DFT results

Crystal	Symmetry	Theory	Remark	Heat of formation [eV atom⁻¹]
Ba2O6SeSr	Fm-3m, No. 225	BLYP	doubtful: it includes the strain energy of another functional's geometry	-2.11
Li2CdGeBr6	R3	PBEsol	-	-1.15
AlBa2Ge	R3m, No. 160	vdW-DF3-opt2	-	-0.41
AgAlGaLiS4	I-4, No. 82	PET-OMat-S (machine-learned potential)	-	-0.89
AuMg4Rh	P4/mmm, No. 123	AM05	doubtful: it includes the strain energy of another functional's geometry	-0.37
C3Nb4Ta2	P-3m1, No. 164	PBEsol	-	-0.59
AsCa2Cd2ClS2	Imm2, No. 44	PET-MAD-S 1.6 (machine-learned potential)	-	-1.45
Be3S2Se2Zn	R3m, No. 160	HSE06	doubtful: it includes the strain energy of another functional's geometry	-0.96
Ga3AlBSb5	Imm2	LDA	-	0.07
Cu5Sn	F-43m, No. 216	LDA	-	0.06
CuInSn	F-43m, No. 216	OFR2	-	-0.03
AuClRb2	Cmcm, No. 63	optB86b-vdW	doubtful: it includes the strain energy of another functional's geometry	-1.20
Li4CuNCl2	Immm	MACE-MPA-0+D3(BJ) (machine-learned potential)	-	-1.17
NaO2Sb	C2/c, No. 15	PBEsol	-	-1.57
Sc3Ru2Pt	P4/mmm	LDA	-	-0.83
Au3SnSr2	R-3m, No. 166	PET-OMat-S (machine-learned potential)	-	-0.62
EuGe4Ir4Sr	Cmmm, No. 65	r2SCAN	-	-0.75
C2N2Nb3Ti	P4/mmm, No. 123	r²SCAN+SOC	-	-1.06
LaPdPt2Si2	P-3m1, No. 164	r2SCAN	-	-1.02
PbIn2S2Te2	R3m	rVV10	-	-0.40
Yb2Ag3RuSi4	C222	PBEsol	-	-0.46
AsAuKRb	Ama2, No. 40	PBEsol	-	-0.47
ordered Cs0.5Rb0.5PbI3	Pmn21, No. 31	PET-OMat-S+D3(BJ) (machine-learned potential)	-	-1.31
InKTe2	I-4m2, No. 119	TPSS	-	-0.67